PBEsol run on Ni₃Fe₂Mn(001) in P2/m, 6.1 Å slab finished: electronic density of states near the Fermi level (within about 0.2 eV) = 1.081 states/eV per atom, spin polarization around the Fermi energy = -37.68 %, maximum atom-resolved spin moment = 2.866 μ_B
PBE run on cubic tin monophosphide(001), 16.8 Å slab finished: electronic density of states near the Fermi level (within about 0.2 eV) = 0.488 states/eV per atom
HSE06@PBE run on wurtzite gallium(III) phosphide(101̄0), 13.4 Å slab finished: ionization potential (IP) = 5.66 eV; vs experiment: GaP (F-43m): ionisation energy = 5.83 eV (photothreshold)
PBE+D3(BJ) run on CdI2-type hafnium diselenide, ultrathin sheet, 2-layer finished: cleavage energy Ecl = 0.46 J m-2
r2SCAN+D3(BJ) run on ThHfSi₂O₈ in I4̄m2, P atom occupying an O lattice site (P_{O}) (site 1 of 2), 1 out of 24 finished: computed max. energy gap near EF = 1.718 eV, computed energy gap between occupied and unoccupied states = 1.214 eV
r2SCAN+rVV10 run on poitevinite (H₂CuSO₅) finished: maximum atom-resolved spin moment = 0.710 μ_B
PBE+U run on Cu₃O₄ in Fd3̄m finished: electronic density of states near the Fermi level (within about 0.4 eV) = 0.523 states/eV per atom, spin polarization around the Fermi energy = 44.80 %, maximum atom-resolved spin moment = 0.858 μ_B
PBE+D3(BJ) run on HgCaP in P6̄2m finished: electronic density of states near the Fermi level (within about 0.4 eV) = 0.385 states/eV per atom